Q: What does DFT-r2SCAN give for V_O + H near the interface of a-ZrO₂ on a-Al₂O₃ (0.6 Å from interface 1 on the amorphous ZrO₂ side) (remark: one site in one model; one charge is only metastable; the glass itself may hold the carrier; the same calculation in HSE06 missed its lab check)?
A: The E(0/-1) − EV, with EV of amorphous ZrO₂ is 4.01 eV.